Relaxed structures from a DFT study of Si2Cl6 adsorbed on Si-terminated tetragonal MoSi2(112) precovered with 16.9 Si per nm²

They can include metastable forms and reference structures, such as a clean host or a free molecule. Learned potentials proposed many of the starting structures, and made any amorphous part.

A slab (Cl6Mo24Si83), relaxed in rev-vdW-DF2 with the first 48 atoms held:
113
Lattice="12.8556 0 0 -3.222 9.6417 0 0 0 30" pbc="T T F"
Si 3.178 3.18 6
Si 9.606 3.18 6
Si -0.039 6.394 6
Si 6.389 6.394 6
Si 3.172 9.608 6
Si 9.6 9.608 6
Si 5.609 2.397 6.673
Si 12.036 2.397 6.673
Si 2.392 5.611 6.673
Si 8.82 5.611 6.673
Si -0.825 8.825 6.673
Si 5.603 8.825 6.673
Mo 1.581 1.583 7.321
Mo 8.009 1.583 7.321
Mo 4.793 4.797 7.321
Mo 11.22 4.797 7.321
Mo 1.576 8.011 7.321
Mo 8.004 8.011 7.321
Si 3.982 0.769 7.968
Si 10.41 0.769 7.968
Si 0.765 3.983 7.968
Si 7.193 3.983 7.968
Si 3.977 7.197 7.968
Si 10.404 7.197 7.968
Si 3.196 3.199 8.641
Si 9.624 3.199 8.641
Si -0.02 6.413 8.641
Si 6.407 6.413 8.641
Si 3.191 9.627 8.641
Si 9.619 9.627 8.641
Mo 5.597 2.385 9.289
Mo 12.024 2.385 9.289
Mo 2.38 5.599 9.289
Mo 8.808 5.599 9.289
Mo -0.836 8.813 9.289
Mo 5.591 8.813 9.289
Si 1.57 1.571 9.937
Si 7.997 1.571 9.937
Si 4.781 4.785 9.937
Si 11.209 4.785 9.937
Si 1.564 7.999 9.937
Si 7.992 7.999 9.937
Si 4 0.787 10.609
Si 10.428 0.787 10.609
Si 0.784 4.001 10.609
Si 7.212 4.001 10.609
Si 3.995 7.215 10.609
Si 10.423 7.215 10.609
Mo 3.184 3.186 11.29
Mo 9.602 3.179 11.283
Mo -0.005 6.389 11.304
Mo 6.408 6.426 11.305
Mo 3.163 9.62 11.27
Mo 9.619 9.633 11.258
Si 5.578 2.408 11.89
Si 12.026 2.417 11.892
Si 2.381 5.608 11.923
Si -0.807 8.783 11.908
Si 5.594 8.822 11.918
Si 8.842 5.577 11.993
Si 1.63 7.974 12.54
Si 8.019 8.081 12.469
Si 1.589 1.599 12.558
Si 7.99 1.593 12.612
Si 4.788 4.825 12.628
Si 11.164 4.783 12.733
Mo 10.412 0.857 13.209
Mo 7.119 3.977 13.213
Mo -2.359 7.249 13.18
Mo 4.017 7.259 13.217
Mo 4.054 0.735 13.303
Mo 0.819 3.959 13.282
Si 3.223 3.141 13.849
Si 6.751 6.4 13.803
Si 3.177 9.551 13.787
Si 9.476 9.57 13.801
Si 9.456 3.195 13.871
Si 0.033 6.396 13.894
Si 11.648 2.919 14.541
Si 2.902 5.363 14.53
Si -1.201 9.38 14.46
Si 5.967 2.155 14.634
Si 5.421 9.431 14.617
Si 8.74 7.356 14.988
Si 1.045 8.377 15.099
Si 1.22 2.523 15.435
Si 6.037 4.631 15.495
Si 11.098 0.083 15.593
Si 5.352 6.92 15.625
Si -1.72 6.534 15.657
Si 3.453 1.598 15.79
Si 8.221 3.828 15.89
Si 0.506 4.907 15.96
Si 3.119 7.609 16.044
Si -0.904 8.607 16.639
Si 4.466 9.52 16.821
Si -0.273 1.314 16.948
Si 6.883 2.094 16.874
Si 11.631 3.505 16.908
Si 2.64 5.381 16.918
Si 4.713 3.291 16.984
Si 9.813 5.133 17.051
Si 6.573 8.365 17.057
Si 8.858 7.371 17.429
Si -2.541 9.165 18.317
Cl 1.863 8.707 19.304
Cl -0.164 6.025 19.47
Cl 4.881 6.267 19.66
Cl 2.787 3.693 20.323
Si 1.362 7.042 20.4
Si 3.248 5.645 20.747
Cl 0.67 7.67 22.223
Cl 3.764 5.765 22.728

A slab (Cl6Mo24Si83), relaxed in rev-vdW-DF2 with the first 48 atoms held:
113
Lattice="12.8556 0 0 -3.222 9.6417 0 0 0 30" pbc="T T F"
Si 3.178 3.18 6
Si 9.606 3.18 6
Si -0.039 6.394 6
Si 6.389 6.394 6
Si 3.172 9.608 6
Si 9.6 9.608 6
Si 5.609 2.397 6.673
Si 12.036 2.397 6.673
Si 2.392 5.611 6.673
Si 8.82 5.611 6.673
Si -0.825 8.825 6.673
Si 5.603 8.825 6.673
Mo 1.581 1.583 7.321
Mo 8.009 1.583 7.321
Mo 4.793 4.797 7.321
Mo 11.22 4.797 7.321
Mo 1.576 8.011 7.321
Mo 8.004 8.011 7.321
Si 3.982 0.769 7.968
Si 10.41 0.769 7.968
Si 0.765 3.983 7.968
Si 7.193 3.983 7.968
Si 3.977 7.197 7.968
Si 10.404 7.197 7.968
Si 3.196 3.199 8.641
Si 9.624 3.199 8.641
Si -0.02 6.413 8.641
Si 6.407 6.413 8.641
Si 3.191 9.627 8.641
Si 9.619 9.627 8.641
Mo 5.597 2.385 9.289
Mo 12.024 2.385 9.289
Mo 2.38 5.599 9.289
Mo 8.808 5.599 9.289
Mo -0.836 8.813 9.289
Mo 5.591 8.813 9.289
Si 1.57 1.571 9.937
Si 7.997 1.571 9.937
Si 4.781 4.785 9.937
Si 11.209 4.785 9.937
Si 1.564 7.999 9.937
Si 7.992 7.999 9.937
Si 4 0.787 10.609
Si 10.428 0.787 10.609
Si 0.784 4.001 10.609
Si 7.212 4.001 10.609
Si 3.995 7.215 10.609
Si 10.423 7.215 10.609
Mo 3.184 3.187 11.29
Mo 9.602 3.178 11.281
Mo -0.005 6.389 11.303
Mo 6.408 6.426 11.305
Mo 3.163 9.619 11.27
Mo 9.619 9.633 11.259
Si 5.578 2.407 11.891
Si 12.027 2.417 11.891
Si 2.38 5.608 11.923
Si -0.807 8.784 11.91
Si 5.595 8.822 11.917
Si 8.842 5.576 11.993
Si 1.628 7.974 12.54
Si 8.02 8.08 12.47
Si 1.59 1.598 12.559
Si 7.991 1.592 12.612
Si 4.788 4.825 12.628
Si 11.164 4.781 12.733
Mo 10.415 0.856 13.206
Mo 7.12 3.976 13.213
Mo -2.36 7.248 13.18
Mo 4.016 7.261 13.22
Mo 4.053 0.734 13.304
Mo 0.818 3.959 13.28
Si 3.221 3.142 13.848
Si 6.751 6.399 13.803
Si 3.177 9.551 13.788
Si 9.48 9.571 13.802
Si 9.457 3.194 13.869
Si 0.03 6.396 13.893
Si 11.649 2.913 14.538
Si 2.9 5.363 14.527
Si -1.2 9.379 14.471
Si 5.971 2.152 14.636
Si 5.429 9.428 14.611
Si 8.739 7.355 14.986
Si 1.038 8.378 15.098
Si 1.219 2.531 15.443
Si 6.037 4.628 15.494
Si 11.098 0.079 15.593
Si 5.354 6.916 15.626
Si -1.722 6.534 15.658
Si 3.452 1.606 15.788
Si 8.22 3.824 15.887
Si 0.504 4.908 15.96
Si 3.119 7.617 16.017
Si -0.895 8.597 16.652
Si 4.464 9.522 16.808
Si 6.882 2.095 16.877
Si 11.625 3.502 16.901
Si 2.638 5.399 16.915
Si -0.277 1.314 16.951
Si 4.711 3.296 16.988
Si 9.81 5.129 17.047
Si 6.567 8.364 17.059
Si 8.85 7.367 17.425
Si -2.55 9.158 18.314
Cl 2.367 8.378 19.529
Cl -0.227 5.716 19.581
Cl 4.9 6.141 19.633
Cl 2.039 3.22 19.756
Si 1.458 5.026 20.539
Si 3.121 6.72 20.486
Cl 3.537 7.261 22.42
Cl 0.961 4.701 22.502

A slab (Cl6Mo24Si83), relaxed in rev-vdW-DF2 with the first 48 atoms held:
113
Lattice="12.8556 0 0 -3.222 9.6417 0 0 0 30" pbc="T T F"
Si 3.178 3.18 6
Si 9.606 3.18 6
Si -0.039 6.394 6
Si 6.389 6.394 6
Si 3.172 9.608 6
Si 9.6 9.608 6
Si 5.609 2.397 6.673
Si 12.036 2.397 6.673
Si 2.392 5.611 6.673
Si 8.82 5.611 6.673
Si -0.825 8.825 6.673
Si 5.603 8.825 6.673
Mo 1.581 1.583 7.321
Mo 8.009 1.583 7.321
Mo 4.793 4.797 7.321
Mo 11.22 4.797 7.321
Mo 1.576 8.011 7.321
Mo 8.004 8.011 7.321
Si 3.982 0.769 7.968
Si 10.41 0.769 7.968
Si 0.765 3.983 7.968
Si 7.193 3.983 7.968
Si 3.977 7.197 7.968
Si 10.404 7.197 7.968
Si 3.196 3.199 8.641
Si 9.624 3.199 8.641
Si -0.02 6.413 8.641
Si 6.407 6.413 8.641
Si 3.191 9.627 8.641
Si 9.619 9.627 8.641
Mo 5.597 2.385 9.289
Mo 12.024 2.385 9.289
Mo 2.38 5.599 9.289
Mo 8.808 5.599 9.289
Mo -0.836 8.813 9.289
Mo 5.591 8.813 9.289
Si 1.57 1.571 9.937
Si 7.997 1.571 9.937
Si 4.781 4.785 9.937
Si 11.209 4.785 9.937
Si 1.564 7.999 9.937
Si 7.992 7.999 9.937
Si 4 0.787 10.609
Si 10.428 0.787 10.609
Si 0.784 4.001 10.609
Si 7.212 4.001 10.609
Si 3.995 7.215 10.609
Si 10.423 7.215 10.609
Mo 3.184 3.187 11.29
Mo 9.603 3.178 11.281
Mo -0.005 6.389 11.303
Mo 6.408 6.426 11.305
Mo 3.163 9.619 11.27
Mo 9.619 9.633 11.259
Si 5.578 2.407 11.891
Si 12.027 2.417 11.891
Si 2.38 5.608 11.923
Si -0.807 8.784 11.91
Si 5.595 8.822 11.918
Si 8.842 5.576 11.993
Si 1.629 7.974 12.54
Si 8.02 8.08 12.47
Si 1.59 1.598 12.559
Si 7.991 1.592 12.612
Si 4.788 4.825 12.628
Si 11.164 4.781 12.733
Mo 10.415 0.856 13.206
Mo 7.12 3.976 13.213
Mo -2.36 7.248 13.18
Mo 4.016 7.26 13.22
Mo 4.053 0.734 13.304
Mo 0.819 3.959 13.28
Si 3.222 3.141 13.848
Si 6.751 6.4 13.803
Si 3.177 9.552 13.788
Si 9.48 9.571 13.802
Si 9.457 3.194 13.869
Si 0.03 6.396 13.893
Si 11.649 2.912 14.538
Si 2.901 5.362 14.527
Si -1.2 9.378 14.471
Si 5.97 2.153 14.637
Si 5.428 9.429 14.612
Si 8.739 7.354 14.986
Si 1.039 8.378 15.097
Si 1.22 2.531 15.443
Si 6.038 4.629 15.494
Si 11.098 0.08 15.593
Si 5.354 6.916 15.626
Si -1.722 6.534 15.658
Si 3.452 1.605 15.788
Si 8.221 3.825 15.887
Si 0.504 4.908 15.959
Si 3.119 7.617 16.016
Si -0.895 8.597 16.652
Si 4.464 9.522 16.808
Si 6.884 2.095 16.878
Si 11.625 3.501 16.901
Si 2.638 5.399 16.914
Si -0.277 1.314 16.951
Si 4.713 3.293 16.986
Si 9.811 5.129 17.049
Si 6.567 8.365 17.058
Si 8.849 7.366 17.425
Si -2.551 9.156 18.314
Cl 2.391 8.344 19.539
Cl -0.205 5.686 19.589
Cl 4.93 6.111 19.616
Cl 2.058 3.183 19.722
Si 1.487 4.984 20.526
Si 3.151 6.679 20.478
Cl 3.572 7.205 22.415
Cl 1.007 4.641 22.49

A slab (Cl6Mo24Si83), relaxed in rev-vdW-DF2 with the first 48 atoms held:
113
Lattice="12.8556 0 0 -3.222 9.6417 0 0 0 30" pbc="T T F"
Si 3.178 3.18 6
Si 9.606 3.18 6
Si -0.039 6.394 6
Si 6.389 6.394 6
Si 3.172 9.608 6
Si 9.6 9.608 6
Si 5.609 2.397 6.673
Si 12.036 2.397 6.673
Si 2.392 5.611 6.673
Si 8.82 5.611 6.673
Si -0.825 8.825 6.673
Si 5.603 8.825 6.673
Mo 1.581 1.583 7.321
Mo 8.009 1.583 7.321
Mo 4.793 4.797 7.321
Mo 11.22 4.797 7.321
Mo 1.576 8.011 7.321
Mo 8.004 8.011 7.321
Si 3.982 0.769 7.968
Si 10.41 0.769 7.968
Si 0.765 3.983 7.968
Si 7.193 3.983 7.968
Si 3.977 7.197 7.968
Si 10.404 7.197 7.968
Si 3.196 3.199 8.641
Si 9.624 3.199 8.641
Si -0.02 6.413 8.641
Si 6.407 6.413 8.641
Si 3.191 9.627 8.641
Si 9.619 9.627 8.641
Mo 5.597 2.385 9.289
Mo 12.024 2.385 9.289
Mo 2.38 5.599 9.289
Mo 8.808 5.599 9.289
Mo -0.836 8.813 9.289
Mo 5.591 8.813 9.289
Si 1.57 1.571 9.937
Si 7.997 1.571 9.937
Si 4.781 4.785 9.937
Si 11.209 4.785 9.937
Si 1.564 7.999 9.937
Si 7.992 7.999 9.937
Si 4 0.787 10.609
Si 10.428 0.787 10.609
Si 0.784 4.001 10.609
Si 7.212 4.001 10.609
Si 3.995 7.215 10.609
Si 10.423 7.215 10.609
Mo 3.184 3.182 11.293
Mo 9.602 3.18 11.286
Mo -0.007 6.389 11.306
Mo 6.41 6.424 11.294
Mo 3.162 9.626 11.271
Mo 9.617 9.632 11.262
Si 5.577 2.41 11.885
Si 12.023 2.414 11.899
Si 2.38 5.606 11.921
Si -0.809 8.782 11.906
Si 5.592 8.824 11.926
Si 8.84 5.582 11.991
Si 1.632 7.971 12.53
Si 8.02 8.086 12.473
Si 1.589 1.594 12.564
Si 7.992 1.601 12.604
Si 4.783 4.824 12.619
Si 11.165 4.782 12.739
Mo 10.401 0.855 13.222
Mo 7.117 3.986 13.207
Mo -2.358 7.247 13.189
Mo 4.015 7.248 13.184
Mo 4.056 0.733 13.306
Mo 0.817 3.958 13.283
Si 6.725 6.413 13.783
Si 3.184 9.551 13.781
Si 9.487 9.579 13.81
Si 3.215 3.138 13.861
Si 9.457 3.201 13.873
Si 0.039 6.379 13.905
Si 2.896 5.374 14.535
Si -1.182 9.335 14.453
Si 5.947 2.166 14.596
Si 11.649 2.913 14.554
Si 5.4 9.462 14.678
Si 8.728 7.354 14.984
Si 1.115 8.337 15.078
Si 1.216 2.538 15.457
Si 6.041 4.661 15.479
Si 11.102 0.085 15.601
Si 5.311 6.959 15.607
Si -1.711 6.552 15.673
Si 3.422 1.545 15.79
Si 8.214 3.844 15.888
Si 0.515 4.886 16.002
Si 3.116 7.597 16.228
Si -0.848 8.631 16.652
Si 6.856 2.105 16.834
Si 4.686 3.284 16.897
Si 11.623 3.508 16.925
Si 2.662 5.32 16.944
Si 4.459 9.528 16.918
Si -0.274 1.317 16.958
Si 9.814 5.135 17.056
Si 6.578 8.358 17.05
Si 8.854 7.361 17.424
Si -2.541 9.146 18.292
Cl 4.854 0.382 19.519
Cl 5.803 5.296 19.486
Cl 2.618 2.856 19.867
Cl 7.886 2.753 20.142
Si 4.349 2.043 20.61
Si 6.109 3.644 20.673
Cl 4.013 1.447 22.541
Cl 6.275 4.313 22.602
